Simulation summary

When tetragonal Al2 Co3 Si1 (P4/mmm) is calculated with r2SCAN, the per-atom electron population of the occupied Co(3d) states is 8.1, the DOS-weighted average of E − EF over occupied Co 3d states is -2.17 eV, the per-atom electron population of the occupied Al(3p) states is 2.3, the DOS-weighted average of E − EF over occupied Al 3p states is -4.58 eV, the per-atom electron population of the occupied Si(3p) states is 2.9 and the DOS-weighted average of E − EF over occupied Si 3p states is -5.45 eV.

We ran r2SCAN+U on Ti5V(PO4)6 (P1) and found that its per-atom electron population of the occupied Ti(3d) states is 2.1, its centre of gravity of the occupied Ti 3d states with respect to the top of the valence band is -3.91 eV, its per-atom electron population of the occupied V(3d) states is 3.1, its centre of gravity of the occupied V 3d states with respect to the top of the valence band is -3.39 eV, its per-atom electron population of the occupied P(3p) states is 1.0 and its centre of gravity of the occupied P 3p states with respect to the top of the valence band is -7.88 eV.

When monoclinic Pu2 Rb3 S6 Th1 (C2/m) is calculated with r2SCAN+rVV10, the per-atom electron population of the occupied Rb(4p) states is 6.0, the DOS-weighted average of E − EF over occupied Rb 4p states is -12.67 eV, the per-atom electron population of the occupied Th(6d) states is 2.3, the per-atom electron population of the occupied Th(5f) states is 0.6, the DOS-weighted average of E − EF over occupied Th 5f states is -3.46 eV and the per-atom electron population of the occupied Pu(6d) states is 1.8.

When Cs2KFeF6 (Fm-3m) is calculated with r2SCAN+U, the per-atom electron population of the occupied F(2p) states is 5.8 and the centre of gravity of the occupied F 2p states with respect to the top of the valence band is -1.80 eV.